Simulation summary

| Compound | Case | Method | Remark | Result |
|---|---|---|---|---|
| reaction Ti(N(CH3)2)2Cl2* → Ti(CH3NCH2)(N(CH3)2)Cl2* + H* on Al-terminated γ-TiAl(110) precovered with 17.5 Al per nm² | periodic surface cell of 1.37 square nanometres | harmonic transition-state theory on RPBE//rev-vdW-DF2 | the barrier may be too high, as the path starts above the reactants' lowest state; the barrier may be too low, as DFT didn't follow the whole path; may be too fast, as any rise to the separated fragments isn't counted; the reactant is unbound in this method, so this means little | log10 of the forward rate coefficient in s⁻¹ at 200 °C 5.9; log10 of the forward rate coefficient in s⁻¹ at 300 °C 7.2; log10 of the forward rate coefficient in s⁻¹ at 400 °C 8.1 |
| reaction of adsorbed Ir(CH2CHCH2)(CO)3 with adsorbed O to give adsorbed Ir(CH2CHCH)(CO)3 and adsorbed OH on Ir(111) pre-covered with 7.4 O atoms per nm² | periodic surface cell of 1.61 square nanometres | harmonic transition-state theory on RPBE//rev-vdW-DF2 | a ligand is bound by another atom than usual; an adsorbed state may be short-lived; the barrier may be far too high, as the path may not begin at the reactant's lowest pose; may be too fast, as any rise to the separated fragments isn't counted | log10(kf/s⁻¹) at 200 °C, per site at unit coverages -4.3; log10(kf/s⁻¹) at 300 °C, per site at unit coverages -1.1; log10(kf/s⁻¹) at 400 °C, per site at unit coverages 1.1 |
| H scission step AlH3(N(CH3)3)* → AlH2(N(CH3)3)* + H* on the Al/Ru termination of RuAl(110) | - | harmonic transition-state theory on optB88-vdW//rev-vdW-DF2 | the same calculation in rev-vdW-DF2 missed its lab check on barriers; it probably has a faster way to split | log10 of the forward rate coefficient in s⁻¹ at 200 °C 12.7; log10 of the forward rate coefficient in s⁻¹ at 300 °C 12.8; log10 of the forward rate coefficient in s⁻¹ at 400 °C 12.9; common logarithm of the rate constant of the back reaction in s⁻¹ per site, at 300 °C and unit coverages 10.8; log10 of the reaction probability per gas-surface collision at 300 °C 0.0 |
| Rh(CH2CHCH2)(CO)2* → Rh(CH2CHCH2)(CO)* + CO* on CH2CHCH2-precovered Rh(211) (1.9 CH2CHCH2/nm²) | periodic surface cell of 1.07 square nanometres | harmonic transition-state theory on optB88-vdW//rev-vdW-DF2 | the same calculation in rev-vdW-DF2 missed its lab check on clean surfaces' barriers; the layer rearranges into a higher form than its reference, and a lower one may exist; may be too fast, as any rise to the separated fragments isn't counted | log10 of the forward rate coefficient in s⁻¹ at 200 °C 10.8; log10 of the forward rate coefficient in s⁻¹ at 300 °C 11.2; log10 of the forward rate coefficient in s⁻¹ at 400 °C 11.6; log₁₀ of the reaction probability per gas-surface collision at 300 °C, without blocking by the layer 0.0 |
| Si2H6* → SiH3SiH2* + H* over Si-terminated NiSi2(111) in the presence of 7.8 CO per nm² | periodic surface cell of 1.15 square nanometres | harmonic transition-state theory on RPBE//rev-vdW-DF2 | the surface itself rearranges; the layer rearranges into a lower form than its reference; the layer has a lower arrangement that the search missed; counts from the reactant's rearranged layer; the top may be too high, as its layer is in a higher form than the reactant's; the layer is metastable; only an estimate, as no saddle converged; the reactant is unbound in this method, so this means little | log10 of the forward rate coefficient in s⁻¹ at 200 °C 4.5; log10 of the forward rate coefficient in s⁻¹ at 300 °C 5.8; log10 of the forward rate coefficient in s⁻¹ at 400 °C 6.7 |
| loss of one F atom from adsorbed PF3 to the surface, forming PF2* and F*, on Si-terminated Mo5Si3(110) | - | harmonic transition-state theory on optB88-vdW//rev-vdW-DF2 | the same calculation in rev-vdW-DF2 missed its lab check on barriers | log10 of the forward rate coefficient in s⁻¹ at 200 °C 3.4; log10 of the forward rate coefficient in s⁻¹ at 300 °C 5.0; log10 of the forward rate coefficient in s⁻¹ at 400 °C 6.1; common logarithm of the rate constant of the back reaction in s⁻¹ per site, at 300 °C and unit coverages -4.3; log10 of the reaction probability per gas-surface collision at 300 °C -1.5 |
| reaction Al(CH3)ClF* → AlClF* + CH3* on Al-terminated D0₂₃-ZrAl3(110) | - | harmonic transition-state theory on rev-vdW-DF2 | this method missed its lab check on barriers | log10 of the forward rate coefficient in s⁻¹ at 200 °C 8.5; log10 of the forward rate coefficient in s⁻¹ at 300 °C 9.2; log10 of the forward rate coefficient in s⁻¹ at 400 °C 9.6; common logarithm of the rate constant of the back reaction in s⁻¹ per site, at 300 °C and unit coverages 12.2; log10 of the reaction probability per gas-surface collision at 300 °C 0.0 |
| reaction CoCp(CO)2* → Co(cyclo[CCHCHCHCH])(CO)2* + H* on Co/Si-terminated CoSi(100) precovered with 2.6 N(CH3)2 per nm² | periodic surface cell of 1.56 square nanometres | harmonic transition-state theory on optB88-vdW//rev-vdW-DF2 | the same calculation in rev-vdW-DF2 missed its lab check on clean surfaces' barriers; an adsorbed state may be short-lived; may be too fast, as any rise to the separated fragments isn't counted | log10 of the forward rate coefficient in s⁻¹ at 200 °C 10.2; log10 of the forward rate coefficient in s⁻¹ at 300 °C 10.6; log10 of the forward rate coefficient in s⁻¹ at 400 °C 10.9 |
| reaction Ru(dmbd)(CO)3* → Ru(CH3C(CH2)C(CH2)CH2)(CO)3* + H* on Ru(10-15) precovered with 11.8 H per nm² | 1.69 nm² cell, dmbd: 2,3-dimethylbutadiene | harmonic transition-state theory on r²SCAN+rVV10//rev-vdW-DF2 | the same calculation in rev-vdW-DF2 missed its lab check on clean surfaces' barriers; an adsorbed state may be short-lived; it may split as it lands; may be too fast, as any rise to the separated fragments isn't counted | log10 of the forward rate coefficient in s⁻¹ at 200 °C -3.6; log10 of the forward rate coefficient in s⁻¹ at 300 °C -0.9; log10 of the forward rate coefficient in s⁻¹ at 400 °C 1.0 |
| OC(O)CHC(O)O(ads) → OC(O)CC(O)O(ads) + H(ads) on the Pt(111) surface | - | harmonic transition-state theory on rev-vdW-DF2 | this method missed its lab check on barriers | log10 of the forward rate coefficient in s⁻¹ at 200 °C 6.5; log10 of the forward rate coefficient in s⁻¹ at 300 °C 7.8; log10 of the forward rate coefficient in s⁻¹ at 400 °C 8.7; common logarithm of the rate constant of the back reaction in s⁻¹ per site, at 300 °C and unit coverages 6.8 |
| the reaction Co(CH3C(O)CHC(CH2)O)(acac)* → Co(acac)* + CH3C(O)CHC(CH2)O* on Si-terminated CoSi2(111) | acac: acetylacetonate | harmonic transition-state theory on rev-vdW-DF2 | this method missed its lab check on barriers; the saddle has no imaginary mode on a rigid slab; the barrier may be too low, as DFT didn't follow the whole path | log10 of the forward rate coefficient in s⁻¹ at 200 °C 11.7; log10 of the forward rate coefficient in s⁻¹ at 300 °C 11.8; log10 of the forward rate coefficient in s⁻¹ at 400 °C 11.9; common logarithm of the rate constant of the back reaction in s⁻¹ per site, at 300 °C and unit coverages 5.7 |
| HCOOH(ads) → CHOH(ads) + O(ads) on Mo(321) at an I precoverage of 5.4 nm⁻² | periodic surface cell of 1.11 square nanometres | harmonic transition-state theory on RPBE//rev-vdW-DF2 | the layer rearranges into a higher form than its reference, and a lower one may exist; the reactant is unbound in this method, so this means little | log10 of the forward rate coefficient in s⁻¹ at 200 °C 10.4; log10 of the forward rate coefficient in s⁻¹ at 300 °C 10.9; log10 of the forward rate coefficient in s⁻¹ at 400 °C 11.2 |
| reaction Hf(CH3)(NH3)Cp2* → Hf(CH3)Cp2* + NH3* on Hf/N-terminated HfN(100) | - | harmonic transition-state theory on optB88-vdW//rev-vdW-DF2 | the same calculation in rev-vdW-DF2 missed its lab check on barriers | log10 of the forward rate coefficient in s⁻¹ at 200 °C 9.4; log10 of the forward rate coefficient in s⁻¹ at 300 °C 10.1; log10 of the forward rate coefficient in s⁻¹ at 400 °C 10.7; common logarithm of the rate constant of the back reaction in s⁻¹ per site, at 300 °C and unit coverages -1.0 |
| MoCl5(ads) → MoCl4(ads) + Cl(ads) on tetragonal MoSi2(112) (Si termination, Cl precoverage 4.8 nm⁻²) | periodic surface cell of 1.24 square nanometres | harmonic transition-state theory on r²SCAN+rVV10//rev-vdW-DF2 | the same calculation in rev-vdW-DF2 missed its lab check on clean surfaces' barriers; the surface itself rearranges; the layer rearranges into a higher form than its reference, and a lower one may exist; it may split as it lands; may be too fast, as any rise to the separated fragments isn't counted | log10 of the forward rate coefficient in s⁻¹ at 200 °C 6.9; log10 of the forward rate coefficient in s⁻¹ at 300 °C 7.9; log10 of the forward rate coefficient in s⁻¹ at 400 °C 8.7 |
| reaction Ni(CH3CH(CH2)NC(CH3)NCH(CH3)CH3)* → Ni* + CH3CH(CH2)NC(CH3)NCH(CH3)CH3* on Ni/Si-terminated NiSi(010) (axes b < a < c) | - | harmonic transition-state theory on rev-vdW-DF2 | this method missed its lab check on barriers; the barrier may be too low, as DFT didn't follow the whole path | log10 of the forward rate coefficient in s⁻¹ at 200 °C 0.4; log10 of the forward rate coefficient in s⁻¹ at 300 °C 2.5; log10 of the forward rate coefficient in s⁻¹ at 400 °C 4.0; common logarithm of the rate constant of the back reaction in s⁻¹ per site, at 300 °C and unit coverages 2.5 |
| the reaction SiH3Cl* → SiH3* + Cl* on Si-terminated TaSi2(10-12) precovered with 9.2 Cl per nm² | 1.53 nm² cell | harmonic transition-state theory on optB88-vdW//rev-vdW-DF2 | the same calculation in rev-vdW-DF2 missed its lab check on clean surfaces' barriers; the surface itself rearranges; the layer rearranges into a lower form than its reference; the layer has a lower arrangement that the search missed; the barrier may be too high, as the path starts above the reactants' lowest state; counts from the reactant's rearranged layer; the top may be too high, as its layer is in a higher form than the reactant's; may include a further rebuilding of the surface; the layer is metastable | log10 of the forward rate coefficient in s⁻¹ at 200 °C -21.0; log10 of the forward rate coefficient in s⁻¹ at 300 °C -15.5; log10 of the forward rate coefficient in s⁻¹ at 400 °C -11.6 |